Computed values

We ran vdW-DF-C09 on monoclinic Zn2Ba3P4 (space group C2/m) and found that its formation energy is -0.94 eV/atom. We ran PBEsol on the rhombohedral Nb3TiCN3(11-20) surface (space group R3m) (4.6 Å thick film) and found that its density of states within about 0.2 eV of the Fermi energy is 0.613 states/eV per atom. When neutral interstitial Li in triclinic InPtF6 (space group P-1) (32-atom supercell) is calculated with PBEsol, the density of states within about 0.4 eV of the Fermi energy is 0.332 states/eV per atom. We ran MGGAC on orthorhombic InCa5Si2 (space group Fmmm) (remark: doubtful: the average over energy may be far from the value at the Fermi level itself, and can even change the other way) and found that its density of states within about 0.4 eV of the Fermi energy is 0.549 states/eV per atom. We ran r2SCAN on tetragonal Bi2Li3La3Sb2 (space group I-4) and found that its hole conductivity effective mass (directional harmonic mean) is 0.410 mₑ and its enthalpy of mixing ΔH_mix from the I-43d end members La3Li3Bi4 and La3Li3Sb4 is 1.925 meV/atom. When the (110) surface of W8Cr (space group I4/mmm) (13.2 Å film) is calculated with r2SCAN+rVV10, the E_vac − E_F is 5.02 eV. When rhombohedral PbSnSi4CGe5 (space group R3) is calculated with HSE06 (remark: doubtful: it includes the strain energy of another functional's geometry), the formation energy is 0.32 eV/atom. We ran r2SCAN on Ag on the Mg site in hexagonal Ni3Mg2As (space group P6_3/mmc) (1/12 substitution) and found that its lattice constant a is 4.978 Å, its unit-cell edge length c is 7.475 Å, its average distance from the dopant site to its 16 nearest neighbors is 2.868 Å and its lattice volume change on a per-atom basis is -0.019 %. When tetragonal Cu4Ag3 (space group I4/mmm) is calculated with PBEsol, the V/N is 13.6 Å^3/atom. We ran PBEsol on YPdGe2 (space group P21/m) (remark: doubtful: it relaxed to a cell whose proportions differ from the given one's by over 8%) and found that its V/N is 19.0 Å^3/atom. When the monoclinic Al6Ti(100) surface (space group C2/m) (4.7 Å thick film) is calculated with HSE06 (remark: doubtful: it includes the strain energy of another functional's geometry), the γ_surf is 0.96 J m⁻². We ran r2SCAN on Pb6S2Se3Te (space group Pm) and found that its theoretical largest E_g near the Fermi energy is 0.576 eV and its theoretical HOMO-LUMO gap is 0.576 eV. When Sn on the P site in tetragonal ZrP2S6 (space group P4_2/m) (1/8 substitution) is calculated with r2SCAN+rVV10, the substitution energy E_sub is 1.88 eV. We ran PET-MAD-S 1.6 (machine-learned potential) on a neutral Pd vacancy (site 1 of 3) in tetragonal Pd4MgSr2Sb3 (space group P-4m2) (30-atom supercell, referenced to the pure elements) and found that its defect formation energy is 1.09 eV. We ran r2SCAN on the (110) surface of WCo5Al4 (space group P4/mmm) (7.8 Å film) and found that its E_vac − E_F is 4.84 eV. We ran HSE06 on the tetragonal HgMgTe2(110) surface (space group I-42d) (9.1 Å thick film) and found that its theoretical E_g^dir is 2.204 eV. We ran r2SCAN on the tetragonal Zn2Pd3Ti(101) surface (space group P4/mmm) (11.0 Å thick film) and found that its density of states within about 0.2 eV of the Fermi energy is 0.464 states/eV per atom, its spin polarisation of the electronic states near the Fermi level is 22.97 % and its maximum local spin moment is 0.893 Bohr magnetons. We ran PBEsol on the monoclinic Al6WNb(010) surface (space group C2/m) (3.9 Å thick film) and found that its E_vac − E_F is 4.35 eV. When a neutral P vacancy (site 1 of 2) in hexagonal Ga3P2As (space group P6_3mc) (36-atom supercell, referenced to the pure elements) is calculated with PET-OMat-S (machine-learned potential), the defect formation energy is 3.07 eV. When the orthorhombic Ag2ClBr(100) surface (space group Fmm2) (16.8 Å thick film) is calculated with N12-SX, the VBM depth below vacuum is 6.66 eV. When the hexagonal Al2CuPtTi2(11-20) surface (space group P-6m2) (4.3 Å thick film) is calculated with r2SCAN, the γ_surf is 1.87 J m⁻². When Ba2Mg4In3Ga (space group C222) is calculated with LDA, the density of states within about 0.4 eV of the Fermi energy is 0.633 states/eV per atom. We ran r2SCAN on the orthorhombic Gd2B3C2(010) surface (space group Cmmm) (13.6 Å thick film) and found that its theoretical bandgap energy is 0.00 eV. When a neutral N vacancy (site 1 of 2) in Sr3VN3 (space group Cmcm) (28-atom cell) is calculated with HISS (remark: doubtful: differences from other cells or methods may come from unequal k-meshes, smearings or other settings), the maximum local spin moment is 1.170 Bohr magnetons. We ran HSE06 on tetragonal In5AuSc (space group P4/mmm) and found that its density of states within about 0.4 eV of the Fermi energy is 0.375 states/eV per atom. We ran HSE06 on a neutral Pd vacancy (site 3 of 4) in tetragonal Pd9PtNb2 (space group P4/mmm) (24-atom supercell, referenced to the pure elements) (remark: doubtful: it includes the strain energy of another functional's geometry) and found that its defect formation energy is 2.30 eV. When Hf2Zr2WC5 (space group R3m) is calculated with r2SCAN, the lattice constant a is 3.254 Å and the unit-cell edge length c is 39.90 Å. When the orthorhombic Sn2ZnNiPt2La3(010) surface (space group Amm2) (12.9 Å thick film) is calculated with r2SCAN, the average nearest-neighbor distance ⟨d_NN⟩ is 2.806 Å, the z_max − z_min of the slab's atomic positions is 11.40 Å and the minimum distance between any two atoms is 2.669 Å. We ran PET-OMAD-S (machine-learned potential) on Zr4Se7S (space group R3m) and found that its V/N is 24.5 Å^3/atom. When zincblende MgSe is calculated with HSE06, the polycrystalline shear modulus in the Voigt-Reuss-Hill approximation is 17.64 GPa, the aggregate Young's modulus Y (VRH) is 47.30 GPa, the c11 is 62.91 GPa, the c12 is 42.90 GPa, the c44 is 25.78 GPa and the Poisson's ratio (Voigt–Reuss–Hill average) is 0.341. When monoclinic Sn3Pd2Sr3 (space group C2/m) is calculated with PET-MAD-S 1.6 (machine-learned potential), the lowest zone-centre optic mode frequency (negative when imaginary) is -26.43 1/cm. We ran r2SCAN on Sn on the P site (site 3 of 3) in monoclinic Al2Ga6N5P3 (space group Cm) (1/6 substitution) and found that its substitution energy E_sub is 3.70 eV.